With r²SCAN on r²SCAN+rVV10 geometries, we obtain for a surface Zr atom (bonded to 7 O, and to O of the adsorbate; 1.9 Å below the adsorbate-free surface's top heavy atom) beside reacted H2O2 (split into HO2 (on Zr) and H (on O)) on hydroxylated monoclinic ZrO2 (-111) facet with 4.5 μ-OH groups per nm² (coverage 0.75 per nm²) (remark: other products may be lower) a Bader charge on Zr in the ground state of 2.67 e and a Bader charge of Zr with the core hole (hole charge included) of 2.71 e.